Crystal  Symmetry  Theory  Remark  Result
CaSb2SnO6  #146  r2SCAN  -  stiffness matrix element C33 73.07 GPa; stiffness matrix element C44 20.96 GPa; Poisson's ratio (Voigt–Reuss–Hill average) 0.305; longitudinal wave speed cL in a polycrystal 4.444 km s⁻¹; transverse acoustic velocity vT in polycrystalline form 2.356 km s⁻¹; Debye temperature from elastic constants 308.2 K
ZrGeS3Te  #156  rVV10  -  stiffness matrix element C33 41.41 GPa; stiffness matrix element C44 7.41 GPa; Poisson's ratio (Voigt–Reuss–Hill average) 0.313
Ag2YGaSe4  I-4  PBE0  -  stiffness matrix element C33 65.11 GPa; stiffness matrix element C44 13.23 GPa; Poisson's ratio (Voigt–Reuss–Hill average) 0.396; longitudinal wave speed cL in a polycrystal 3.505 km s⁻¹; transverse acoustic velocity vT in polycrystalline form 1.457 km s⁻¹; Debye temperature from elastic constants 161.8 K
TiVMo6  #123  PBEsol  -  stiffness matrix element C33 430.3 GPa; stiffness matrix element C44 78.61 GPa; Poisson's ratio (Voigt–Reuss–Hill average) 0.326; longitudinal wave speed cL in a polycrystal 6.374 km s⁻¹; transverse acoustic velocity vT in polycrystalline form 3.239 km s⁻¹; Debye temperature from elastic constants 438.7 K
Li3AgBr4  #121  PBEsol  -  stiffness matrix element C33 26.31 GPa; stiffness matrix element C44 8.28 GPa; Poisson's ratio (Voigt–Reuss–Hill average) 0.387; longitudinal wave speed cL in a polycrystal 2.875 km s⁻¹; transverse acoustic velocity vT in polycrystalline form 1.234 km s⁻¹; Debye temperature from elastic constants 141.1 K
AlRh6Si4  P-6m2  PBEsol  -  stiffness matrix element C33 268.9 GPa; stiffness matrix element C44 95.27 GPa; Poisson's ratio (Voigt–Reuss–Hill average) 0.349; longitudinal wave speed cL in a polycrystal 6.247 km s⁻¹; transverse acoustic velocity vT in polycrystalline form 3.009 km s⁻¹; Debye temperature from elastic constants 420.5 K
Ta6CN2  P312  HSE12  -  stiffness matrix element C33 564.2 GPa; stiffness matrix element C44 186.7 GPa; Poisson's ratio (Voigt–Reuss–Hill average) 0.263; longitudinal wave speed cL in a polycrystal 5.902 km s⁻¹; transverse acoustic velocity vT in polycrystalline form 3.349 km s⁻¹; Debye temperature from elastic constants 467.9 K
Hf5Pt3  #115  HSE06  -  stiffness matrix element C33 348.0 GPa; stiffness matrix element C44 58.63 GPa; Poisson's ratio (Voigt–Reuss–Hill average) 0.321; longitudinal wave speed cL in a polycrystal 3.951 km s⁻¹; transverse acoustic velocity vT in polycrystalline form 2.030 km s⁻¹; Debye temperature from elastic constants 255.3 K
BaCaPI  #160  PBEsol  -  stiffness matrix element C33 50.00 GPa; stiffness matrix element C44 18.30 GPa; Poisson's ratio (Voigt–Reuss–Hill average) 0.266; longitudinal wave speed cL in a polycrystal 3.661 km s⁻¹; transverse acoustic velocity vT in polycrystalline form 2.068 km s⁻¹; Debye temperature from elastic constants 212.7 K
Hf3ON  #160  PBEsol  -  stiffness matrix element C33 335.3 GPa; stiffness matrix element C44 116.1 GPa; Drude plasma energy ħω_p averaged over directions 4.918 eV; bare in-plane plasma frequency ωp,ab 3.995 eV; intraband plasma energy for polarisation parallel to the c axis 6.376 eV; ⟨ρλ⟩ (orientational average) 12.74 10⁻¹⁶ Ω m²
Al2SiTe  #122  PBE0  -  stiffness matrix element C33 93.72 GPa; stiffness matrix element C44 41.41 GPa; Poisson's ratio (Voigt–Reuss–Hill average) 0.264; longitudinal wave speed cL in a polycrystal 5.591 km s⁻¹; transverse acoustic velocity vT in polycrystalline form 3.168 km s⁻¹; Debye temperature from elastic constants 352.7 K
Y2Ni2GeSi  #187  PBEsol  -  stiffness matrix element C33 87.12 GPa; stiffness matrix element C44 65.35 GPa; Drude plasma energy ħω_p averaged over directions 4.520 eV; bare in-plane plasma frequency ωp,ab 3.932 eV; intraband plasma energy for polarisation parallel to the c axis 5.511 eV; ⟨ρλ⟩ (orientational average) 10.27 10⁻¹⁶ Ω m²
Zr4CdGa  #97  PBEsol  -  stiffness matrix element C33 134.0 GPa; stiffness matrix element C44 52.39 GPa; Poisson's ratio (Voigt–Reuss–Hill average) 0.337; longitudinal wave speed cL in a polycrystal 4.703 km s⁻¹; transverse acoustic velocity vT in polycrystalline form 2.333 km s⁻¹; Debye temperature from elastic constants 283.9 K
Mg2SeTe  #123  PBEsol  -  stiffness matrix element C33 113.2 GPa; stiffness matrix element C44 34.53 GPa; Poisson's ratio (Voigt–Reuss–Hill average) 0.228; longitudinal wave speed cL in a polycrystal 4.814 km s⁻¹; transverse acoustic velocity vT in polycrystalline form 2.859 km s⁻¹; Debye temperature from elastic constants 330.8 K
Mg3Ga2O6  #160  PBEsol  -  stiffness matrix element C33 244.9 GPa; stiffness matrix element C44 49.15 GPa; Poisson's ratio (Voigt–Reuss–Hill average) 0.358; longitudinal wave speed cL in a polycrystal 7.148 km s⁻¹; transverse acoustic velocity vT in polycrystalline form 3.366 km s⁻¹; Debye temperature from elastic constants 505.2 K
HfPt2S6  #148  rVV10  -  stiffness matrix element C33 34.06 GPa; stiffness matrix element C44 12.27 GPa; Poisson's ratio (Voigt–Reuss–Hill average) 0.281
ScAl2B6  P6/mmm  PBEsol  -  stiffness matrix element C33 383.3 GPa; stiffness matrix element C44 92.95 GPa; Poisson's ratio (Voigt–Reuss–Hill average) 0.194; longitudinal wave speed cL in a polycrystal 10.83 km s⁻¹; transverse acoustic velocity vT in polycrystalline form 6.669 km s⁻¹; Debye temperature from elastic constants 1059 K
Rh8PdPt  #83  PBEsol  -  stiffness matrix element C33 436.5 GPa; stiffness matrix element C44 184.0 GPa; Poisson's ratio (Voigt–Reuss–Hill average) 0.273; longitudinal wave speed cL in a polycrystal 5.994 km s⁻¹; transverse acoustic velocity vT in polycrystalline form 3.348 km s⁻¹; Debye temperature from elastic constants 463.2 K
SrCuSn  P63/mmc  PBEsol  -  stiffness matrix element C33 43.60 GPa; stiffness matrix element C44 25.32 GPa; Poisson's ratio (Voigt–Reuss–Hill average) 0.318; longitudinal wave speed cL in a polycrystal 3.590 km s⁻¹; transverse acoustic velocity vT in polycrystalline form 1.854 km s⁻¹; Debye temperature from elastic constants 207.8 K
Ca4GeP  P4/mmm  PBEsol  -  stiffness matrix element C33 95.31 GPa; stiffness matrix element C44 18.75 GPa; Drude plasma energy ħω_p averaged over directions 2.517 eV; bare in-plane plasma frequency ωp,ab 2.404 eV; intraband plasma energy for polarisation parallel to the c axis 2.730 eV; ⟨ρλ⟩ (orientational average) 29.87 10⁻¹⁶ Ω m²
Nb2Ni  #140  PBEsol  -  stiffness matrix element C33 332.5 GPa; stiffness matrix element C44 67.59 GPa; maximum phonon frequency at Γ (simulation cell) 318.1 cm-1; Poisson's ratio (Voigt–Reuss–Hill average) 0.358; longitudinal wave speed cL in a polycrystal 5.767 km s⁻¹; transverse acoustic velocity vT in polycrystalline form 2.714 km s⁻¹
CaPdSb2O6  #146  r2SCAN  doubtful: this method may have relaxed the cell to another structure than the given one  stiffness matrix element C33 50.09 GPa; stiffness matrix element C44 11.17 GPa
RhNi2Al3  #123  PBEsol  -  stiffness matrix element C33 242.6 GPa; stiffness matrix element C44 127.7 GPa; Drude plasma energy ħω_p averaged over directions 5.761 eV; bare in-plane plasma frequency ωp,ab 5.774 eV; intraband plasma energy for polarisation parallel to the c axis 5.737 eV; ⟨ρλ⟩ (orientational average) 10.01 10⁻¹⁶ Ω m²
Ta3Cu2  I4/mmm  HSE06  -  stiffness matrix element C33 291.5 GPa; stiffness matrix element C44 78.39 GPa; Poisson's ratio (Voigt–Reuss–Hill average) 0.324; longitudinal wave speed cL in a polycrystal 4.510 km s⁻¹; transverse acoustic velocity vT in polycrystalline form 2.300 km s⁻¹; Debye temperature from elastic constants 306.4 K
Au2HgGeTe4  #121  PBEsol  -  stiffness matrix element C33 60.09 GPa; stiffness matrix element C44 22.39 GPa; Poisson's ratio (Voigt–Reuss–Hill average) 0.373; longitudinal wave speed cL in a polycrystal 3.032 km s⁻¹; transverse acoustic velocity vT in polycrystalline form 1.364 km s⁻¹; Debye temperature from elastic constants 145.8 K
RbO3Br  #160  PBEsol  -  stiffness matrix element C33 24.71 GPa; stiffness matrix element C44 13.85 GPa; Poisson's ratio (Voigt–Reuss–Hill average) 0.229; longitudinal wave speed cL in a polycrystal 3.066 km s⁻¹; transverse acoustic velocity vT in polycrystalline form 1.819 km s⁻¹; Debye temperature from elastic constants 230.3 K
SrMg2F6  #162  vdW-DF3-opt2  -  stiffness matrix element C33 86.54 GPa; stiffness matrix element C44 42.87 GPa; Poisson's ratio (Voigt–Reuss–Hill average) 0.299; longitudinal wave speed cL in a polycrystal 5.821 km s⁻¹; transverse acoustic velocity vT in polycrystalline form 3.117 km s⁻¹; Debye temperature from elastic constants 432.6 K
BaGaAlS4  #125  PBEsol  -  stiffness matrix element C33 98.66 GPa; stiffness matrix element C44 16.69 GPa; Poisson's ratio (Voigt–Reuss–Hill average) 0.270; longitudinal wave speed cL in a polycrystal 4.178 km s⁻¹; transverse acoustic velocity vT in polycrystalline form 2.347 km s⁻¹; Debye temperature from elastic constants 266.2 K
VMo3Ga2C2  #156  PBEsol  -  stiffness matrix element C33 320.3 GPa; stiffness matrix element C44 146.7 GPa; Poisson's ratio (Voigt–Reuss–Hill average) 0.266; longitudinal wave speed cL in a polycrystal 6.465 km s⁻¹; transverse acoustic velocity vT in polycrystalline form 3.649 km s⁻¹; Debye temperature from elastic constants 518.9 K
TiNb5N6  #189  PBEsol  -  stiffness matrix element C33 664.0 GPa; stiffness matrix element C44 190.8 GPa; Poisson's ratio (Voigt–Reuss–Hill average) 0.250; longitudinal wave speed cL in a polycrystal 8.623 km s⁻¹; transverse acoustic velocity vT in polycrystalline form 4.979 km s⁻¹; Debye temperature from elastic constants 757.5 K
InAl3P2Sb2  #156  PBEsol  -  stiffness matrix element C33 129.1 GPa; stiffness matrix element C44 25.41 GPa; Poisson's ratio (Voigt–Reuss–Hill average) 0.283; empirically predicted hardness HV 4.768 GPa; longitudinal wave speed cL in a polycrystal 5.093 km s⁻¹; transverse acoustic velocity vT in polycrystalline form 2.801 km s⁻¹
SrYAu2Ga2  #164  PBEsol  -  stiffness matrix element C33 84.02 GPa; stiffness matrix element C44 27.19 GPa; Poisson's ratio (Voigt–Reuss–Hill average) 0.270; longitudinal wave speed cL in a polycrystal 3.668 km s⁻¹; transverse acoustic velocity vT in polycrystalline form 2.060 km s⁻¹; Debye temperature from elastic constants 242.3 K